We ran LDA on Zr2FeSe2S2 (space group Cm) and found that its calculated band gap E_g is 0.00 eV.